gaseous B(NH2)(NHtBu)2, name: aminobis(tert-butylamino)borane by r2SCAN-D4//ωB97X-D3(BJ) (remark: not checked against measurements) -> adiabatic ionisation potential (AIP) 7.22 eV
gaseous LaH(tBu), name: (tert-butyl)hydridolanthanum by ωB97M-V//ωB97X-D3(BJ) (remark: not checked against measurements) -> adiabatic ionization potential with rearrangement of the cation 4.74 eV
gaseous Hf(iPr)(NMe2)2, name: bis(dimethylamido)(isopropyl)hafnium by ωB97M-V//ωB97X-D3(BJ) (remark: not checked against measurements) -> adiabatic ionization potential with rearrangement of the cation 5.22 eV
gaseous Fe(C2Me2)(CO)4, name: (2-butyne)tetracarbonyliron by r2SCAN-D4//ωB97X-D3(BJ) (remark: not checked against measurements; the double hybrid and the other functionals disagree) -> adiabatic ionisation potential (AIP) 7.40 eV, adiabatic electron affinity EA_ad (anion fragments into a weakly bound complex) 1.45 eV